crystal & symmetry & case & theory & remark & result \\
\hline
(Li, P)-codoped AlN in the rocksalt structure (16.7% and 16.7% of cation sites, respectively) & - & 0 GPa, Al32Li8P8N48 quasirandom supercell, single configuration & LDA & the same calculation in r2SCAN+rVV10 missed its lab check & energy relative to the wurtzite phase 89.7 meV per formula unit \\
gaseous Co(CO)2(NO)(NMe3)⁻ & - & doublet, in loosely held pieces, anion of: dicarbonyl(nitrosyl)(trimethylamine)cobalt & ωB97X-D3(BJ) & - & Hirshfeld charge on the Co atom -0.10 e; Hirshfeld spin population on the Co atom -0.82 \\
RuTi & Pm-3m & F_i defect, lowest-energy site, F coordinated by 2 Ru and 4 Ti, F from HF with H2 as by-product & RPBE on rescaled r²SCAN geometries & not checked against measurements & solution energy (without zero-point energy) 3.85 eV; solution energy (with zero-point energy from r2SCAN) 3.80 eV \\
reaction Al(N(CH3)2)(Me-amd)* → Al(Me-amd)* + N(CH3)2* on Al-terminated Ni2Al3(10-11) & - & Me-amd: N,N'-dimethylacetamidinate & optB88-vdW//rev-vdW-DF2 & this method puts whole depositions too far uphill & reaction energy (each species adsorbed separately) -0.21 eV \\
gas-phase dissociation MgCp(SiH3) → MgCp + SiH3 & - & - & PBE0-D3(BJ)//ωB97X-D3(BJ) & not checked against measurements & bond dissociation energy at 0 K 2.54 eV \\
amorphous Al2O3 on amorphous InGaZn4O7 & - & O atom (bonded to 1 H at 1.00 Å, 1 Al at 1.91 Å and 2 Zn at 2.02 Å; bonded to the added H; 0.5 Å into the amorphous InGaZn4O7 from the interface) at W on Zn's site with added H (charge +5; 1.9 Å into the amorphous InGaZn4O7 from the interface) in a stack & HSE06 ΔSCF & atoms' shifts narrowly missed their lab check; one small model of the interface; includes a wider rearrangement of the stack; an unsure alignment & core-level O 1s binding-energy shift (relative to the mean line inside the amorphous InGaZn4O7 without the defect) 2.23 eV \\
Rh(CH2CHCH2)(CO)2* dissociation to Rh(CO)2* + CH2CHCH2* on Rh-precovered RhAl(110) (Al/Rh termination, 15.8 Rh adatoms nm⁻²) & - & supercell area of 1.01 nm² & optB88-vdW//rev-vdW-DF2 & the same calculation in rev-vdW-DF2 missed its lab check on clean surfaces' barriers; it may split as it lands; the saddle is mainly another motion than the bond's breaking & activation barrier from the adsorbed reactant 1.33 eV \\
amorphous oxide of In and Zn in the atomic ratio 5:1 & - & O atom (of a hydroxyl; neighbours In at 2.11 Å (which has 6 O), In at 2.25 Å (5 O), In at 2.26 Å (6 O); H at 0.982 Å; 0.98 Å from the defect) at interstitial H (charge -1; as a hydroxyl; nearest metals Zn at 2.2 Å, In at 2.3 Å, In at 2.6 Å, In at 2.8 Å and In at 3.4 Å) & r2SCAN & such values missed their lab check; a learned potential made the glass; it may ionize in a larger cell; metals trap two of the electrons, and in HSE06 such forms are almost never as stable as charge +1 & quadrupole coupling C_Q of ¹⁷O -5.11 MHz; field-gradient asymmetry η 0.54 \\
amorphous mixed oxide of indium, gallium and zinc in the atomic proportions 1:3:6 & - & O atom (bonded to 1 Ga and 2 Zn; 2.96 Å from the defect) at an O vacancy (charge 0; the missing O was bonded to 1 Ga and 3 Zn; nearest metals Zn at 1.7 Å, Zn at 1.7 Å, Zn at 1.9 Å, Ga at 2.1 Å and Ga at 3.3 Å) & HSE06 on r²SCAN geometries & such values missed their lab check; a learned potential made the glass & quadrupole coupling C_Q of ¹⁷O 5.42 MHz \\
monoclinic As2Se3 & P21/c & Gd_As defect, site 4e (3 × Se, mean bond length 2.42 Å) & DD-RSH-CAM & this charge state isn't settled & distance from the Gd atom to its nearest neighbour, Se (charge +2) 2.83 Å; displacement of the Gd atom from the lattice site (charge +2) 1.23 Å; distance from the Gd atom to its nearest neighbour, Se (charge 0) 2.80 Å; displacement of the Gd atom from the lattice site (charge 0) 0.79 Å; distance from the Gd atom to its nearest neighbour, Se (charge -2) 2.85 Å; displacement of the Gd atom from the lattice site (charge -2) 0.77 Å \\
reaction Zr(N(CH3)2)2(Cp)* → Zr(N(CH3)2)2* + (Cp)* on Al-terminated D023-ZrAl3(110) & - & - & rev-vdW-DF2 & the saddle has no imaginary mode on a rigid slab & Zr-C distance in the transition state (breaking bond) 3.81 Å; net Bader charge on the adsorbate in the transition state -1.17 e; zero-point correction to the forward barrier -0.14 eV \\
freestanding ZrO2 membrane with (101) faces and 8 cation layers, derived from the polar oIII polymorph (Pca2_1) & - & polar axis along c, 1 HF adsorbed on each surface per 37 Å² cell & one-shot HSE06 on r²SCAN+rVV10 orbitals and geometries & this method missed its lab check; it may have no barrier to the lower form; sensitive to the arrangement of H; only metastable; the k-mesh can miss a band edge & ionisation energy (from the bulk band edge, polarization's positive face) 7.48 eV; ionisation energy (from the bulk band edge, polarization's negative face) 9.43 eV \\
clean Cu(111) surface after addition of 6.1 N/nm² & - & recoil ejection of N from the surface, N sitting 0.16 Å below the top atom, 4-fold coordinated to substrate Cu, one run after a 6.124 eV kick straight out along the normal, lateral cell area 0.66 nm², 0 K & r²SCAN molecular dynamics & - & magnetic moment within the N's atomic spheres (at 5.98 fs) 0.00 μB; magnetic moment within the N's atomic spheres (at 12.76 fs) 0.59 μB; magnetic moment within the N's atomic spheres (at 19.92 fs) 1.03 μB; magnetic moment within the N's atomic spheres (at 31.91 fs) 1.62 μB; magnetic moment within the N's atomic spheres (at 47.44 fs) 1.79 μB; magnetic moment within the N's atomic spheres (at 64.29 fs) 1.86 μB \\
amorphous oxide of Ga and Zn in the atomic ratio 5:1 & - & Ga atom (bonded to 4 O; 3.51 Å from the defect) at an O vacancy with one H 2.2 Å away (charge -1; as H on metal; the missing O was bonded to 2 Ga and 1 Zn; the metals nearest to the vacant site are Ga at 1.4 Å, Ga at 1.6 Å, Zn at 2.4 Å, Ga at 2.7 Å and Zn at 3.1 Å) & r2SCAN & such values missed their lab check; a learned potential made the glass; metals trap two of the electrons & quadrupole coupling C_Q of ⁷¹Ga 17.9 MHz; field-gradient asymmetry η 0.15 \\
SiO2 on the basal planes of 4H-SiC & - & Si atom (bonded to 3 O at 1.64 to 1.67 Å and 1 Si at 2.63 Å; 1.3 Å from the defect's centre; 3.6 Å into the amorphous SiO2 from the interface at the C face (000-1) of 4H-SiC) at an O vacancy (charge 0; 2.5 Å into the amorphous SiO2 from the interface at the C face (000-1) of 4H-SiC) in a stack & HSE06 ΔSCF & atoms' shifts narrowly missed their lab check; one small model of the interface; the frozen core made Si's shifts 12% too large in test molecules; includes this model's interface dipole & core-level Si 2p binding-energy shift (relative to the mean line inside the 4H-SiC without the defect) 1.70 eV \\
amorphous oxide of In and Zn in the atomic ratio 1:3 & - & Zn atom (neighbours O at 1.91, 1.98 and 2.06 Å; H at 1.65 Å; nearest metal Zn at 2.69 Å; 1.65 Å from the defect) at an O vacancy holding one H (charge +1; as H on metal; the missing O was bonded to 1 In and 3 Zn; nearest metals Zn at 2.0 Å, Zn at 2.1 Å, In at 2.4 Å, Zn at 2.8 Å and Zn at 3.4 Å) & HSE06 on r²SCAN geometries & such values missed their lab check; a learned potential made the glass & quadrupole coupling C_Q of ⁶⁷Zn 14.9 MHz; field-gradient asymmetry η 0.60 \\
antipolar orthorhombic Hf0.5Zr0.5O2 (Pbca) with 6.25 cat.% Al, 3.12 cat.% Ti and charge-compensating oxygen vacancies (1.56% of O sites) & - & 0 GPa, Zr15Hf14Al2TiO63 quasirandom supercell, single configuration & r²SCAN+rVV10 & not checked against measurements & energy relative to the polar Pca21 phase -3.2 meV per formula unit \\
clean Si0.5Ge0.5(001)(2×1) & - & band of the scissor of AsH2 bonded to Si (one mode per cell) at the reacting site after the step AsH3(g) → AsH2* + H* (at the two atoms of one dimer (bare Si and bare Si)), 2.5 nm² surface cell & rev-vdW-DF2 & not checked against measurements; the product may have lower forms & infrared intensity (per cell, field normal to the surface) 0.8 km/mol \\
Ge & - & (S_Ge + C_Ge) complex, at the measured lattice, charge +1, spin 1/2, about C3v symmetry, nucleus: Ge with 4 Ge at 2.44 to 2.45 Å, 6.37 Å from the atom with the most spin, mean of 3 alike & r²SCAN on HSE06 geometries & the isotropic part lacks core polarization & isotropic ⁷³Ge hyperfine coupling a -1.78 MHz; axial ⁷³Ge hyperfine coupling b (A∥ = a + 2b) -0.38 MHz \\
monoclinic HfO2 & P21/c & Nb on Hf's site next to Sn on Hf's site, charge -2, spin 1/2, about C1 symmetry, nucleus: Hf with 7 O at 2.06 to 2.26 Å, 3.42 Å from the atom with the most spin & PBEsol on HSE06 geometries & - & net spin on the atom (in its Voronoi cell) 0.012 electrons \\
Al0.5Ga0.5N(10-10) surface without adsorbates & - & reaction Ga(CH3)3(g) → Ga(CH3)2* + CH3* (dissociative adsorption; Ga(CH3)2 goes to the N atom and CH3 to the Ga atom) at two bonded surface atoms (bare Ga and bare N), 1.27 nm² supercell & ωB97M-V//r²SCAN+rVV10 & not checked against measurements; one random arrangement of the alloy & adsorption energy before reaction (negative if bound) -2.04 eV; reaction energy (from the separated reactants to the product) -2.75 eV \\
Gd,Si-codoped polar orthorhombic (Pca2_1) HfO2 with Gd on 12.5% and Si on 6.25% of the cation sites and compensating vacancies on 3.12% of the O sites & - & zero external stress, single Hf26Gd4Si2O62 SQS cell, lowest-lying free (unconstrained) switching path found, 32-f.u. cell & r²SCAN+rVV10 & not checked against measurements; the polar phase is strongly distorted; the path passes a structure below both polar states & switching barrier 22.4 meV per formula unit \\
NH3* + O* → NH2* + OH* on Ru(10-15) (8.9 O/nm² precoverage) & - & supercell area of 1.35 nm² & harmonic transition-state theory on RPBE//rev-vdW-DF2 & the layer rearranges into a higher form than its reference, and a lower one may exist; the search may have missed a lower arrangement of the layer & log10 of the forward rate constant in s⁻¹ (200 °C, per site at unit coverages) 0.8; log10 of the forward rate constant in s⁻¹ (300 °C, per site at unit coverages) 2.9; log10 of the forward rate constant in s⁻¹ (400 °C, per site at unit coverages) 4.4 \\
the reaction Mo(NH2)(CO)5* → Mo(NH2)(CO)4* + CO* on Mo/N-terminated β-Mo2N(001) & - & - & optB88-vdW//rev-vdW-DF2 & the same calculation in rev-vdW-DF2 missed its lab check; only an estimate, as no saddle converged & activation barrier from the adsorbed reactant 0.10 eV \\
ScAl & Pm-3m & dissolved Sb, rich limits set by the pure elements or spontaneous vacancies, ignoring other compounds & RPBE on r²SCAN geometries & the same calculation in r2SCAN missed its lab check; may not be converged with the cell's size; this route is in doubt & equilibrium activation energy of diffusion by Sc vacancies, from its most stable site (Sc-rich) 3.86 eV; equilibrium activation energy of diffusion by Sc vacancies, from its most stable site (Al-rich) 1.27 eV \\
ordered Hf0.5Zr0.5O2 & Pc & (La_Hf + Ga_Hf) complex, polar o-phase, (001) planes stacked Hf/Zr/Hf/Zr, q = -1, spin state S = 1/2, local symmetry ~C1 & DD-PBE0 on HSE06 geometries & this charge is never the stable one & net spin on all the Ga atoms -0.01 electrons; net spin on all the Hf atoms -0.01 electrons; net spin on all the La atoms 0.02 electrons; net spin on all the O atoms 1.01 electrons; net spin on all the Zr atoms -0.01 electrons \\
amorphous In-Ga oxide (In:Ga = 2:1) & - & O atom (bonded to 1 In and 3 Ga; to 3 Ga without the defect; 2.79 Å from the defect) at an O vacancy holding one H (charge -1; as H on metal; the missing O was bonded to 2 In and 2 Ga; nearest metals In at 1.9 Å, Ga at 1.9 Å, Ga at 2.1 Å, In at 2.6 Å and Ga at 3.5 Å) & r2SCAN & such values missed their lab check; a learned potential made the glass; metals trap two of the electrons, and in HSE06 such forms are almost never as stable as charge +1 & quadrupole coupling C_Q of ¹⁷O 2.63 MHz; field-gradient asymmetry η 0.85 \\
gas-phase conversion of Ru(dmbd)(CO)2 into Ru(C2H5)(dmbd)I(CO)2 through oxidative addition of CH3CH2I & - & dmbd: 2,3-dimethylbutadiene & ωB97X-D3(BJ) & - & zero-point contribution to the reaction enthalpy 5.7 kJ/mol \\
Si & - & (Ni_i + In_Si) complex, charge 0, spin 1/2, about Cs symmetry, nucleus: Si with 4 Si at 2.34 to 2.36 Å, 4.51 Å from the atom with the most spin, mean of 2 alike & PBEsol on HSE06 geometries & rough, as it's sensitive to the k-mesh; the isotropic part lacks core polarization & isotropic ²⁹Si hyperfine coupling a -2.44 MHz; axial ²⁹Si hyperfine coupling b (A∥ = a + 2b) -2.33 MHz \\
AlSb & F-43m & N on Sb's site, charge -1, 1 unpaired electron, no free-carrier scattering & r²SCAN + T-matrix and Boltzmann transport & this method missed its lab check on dopants that give free carriers; the defect's scattering is probably a little low; leaves out scattering by the defect's spin or reorientation & threshold defect concentration (lowering the lattice thermal conductivity at 300 K by 10%) 2.8e+18 cm⁻³; threshold defect concentration (lowering the lattice thermal conductivity at 300 K by 50%) 4.6e+19 cm⁻³ \\
Hf0.5Zr0.5O2, tetragonal, S.G. P42/nmc, cation sites 12.5% La and 6.25% W & - & 0 GPa, Hf13Zr13La4W2O64 quasirandom supercell, single configuration & LDA & the same calculation in r2SCAN+rVV10 missed its lab check; the tetragonal cell is distorted, and is tetragonal only on average & energy relative to the polar Pca21 phase -34.4 meV per formula unit \\
amorphous SiO2 with 4.1 OH/nm² & - & band of the Si-O stretch of OH bonded to Si (mixed with the motion of the slab's own bonds; the lower in wavenumber of 2 such; 2 modes per cell) at the reacting site before the step O-H* + O-HfBr3* → (O)2HfBr2* + HBr (earlier: HfBr4 binds at O-H and loses Br as HBr), 1.5 nm² surface cell & r²SCAN+rVV10 & one small patch, and a learned potential made the glass & mean length of the stretching bonds 1.610 Å; Cartesian force constant between the bond's two atoms (along the bond) 29.6 eV/Å² \\